KHTeO3 [P-1, #2] was studied in TM, where its electron effective mass equals 1.13 electron masses.
Zr2Nb3CrN6 [P3m1] (spins alternating (0001) planes) was studied in r2SCAN, where its magnetic moment equals 0.0 μB per atom.